First-principles data

According to DFT (PBE), K₃Sb in Fm-3m (at 2 GPa) has an electron effective mass m* of 0.18 m₀.

According to PBE+D3(BJ), NbTa₃S₇Se in P3m1 (-1.5% biaxial strain in the (0001) plane) has a strain along the (0001) plane normal of 0.763 %.

According to r2SCAN meta-GGA, MoTiN₂ in R-3m has a volume of 9.7 Å³/atom.

According to vdW-DF-C09, SnMg₃O₄ in C2/m (remark: doubtful: it includes the strain energy of another functional's geometry) has a formation energy of -2.43 eV per atom.

According to MACE-MPA-0 (machine-learned potential), NdLaO₃ in P3m1 has a compression modulus of 117 GPa.

At the PET-OMat-S (machine-learned potential) level, SnGeHf₂O₈ in Cmm2 shows a volume of 11.9 Å³/atom.

At the DFT (PBEsol) level, SnSi₃ in P-4m2 shows a polycrystalline shear modulus in the Voigt-Reuss-Hill approximation of 46.47 GPa, a Hill-averaged Young's modulus of 115.7 GPa, a C11 of 144.6 GPa, a C12 of 29.62 GPa, a C13 of 52.54 GPa and a C33 of 122.5 GPa.

At the DFT (PBEsol) level, HfSiSe in P4/nmm (-2% biaxial strain in the (001) plane) (remark: without LO-TO splitting) shows a highest phonon wavenumber at q = 0 (without LO–TO splitting) of 357 1/cm.

At the DFT (PBEsol) level, InNi₂ZrCd in Cmmm shows a volume of 16.6 Å³/atom.

At the rev-vdW-DF2 level, WC in P6₃mc (on the lattice of WN) shows a computed band gap of 0.00 eV. Measurements on unstrained WC (P-6m2) find a band gap of 0 eV (a metal, no gap).

According to DFT (PBEsol), Sn2Si3C5 in R3m (+3% biaxial strain in the (10-10) plane, other dimensions held) has a hole effective mass (harmonic mean over directions) of 0.436 m₀, a strain energy of 29.89 meV/atom and a mean in-plane normal stress in the tension-positive convention of 12.04 GPa.

At the r²SCAN+rVV10 level, ZrHfS₂Se₂ in Pm (+2.4% uniaxial strain along [010]) (remark: without LO-TO splitting) shows a highest phonon wavenumber at q = 0 (without LO–TO splitting) of 303 1/cm.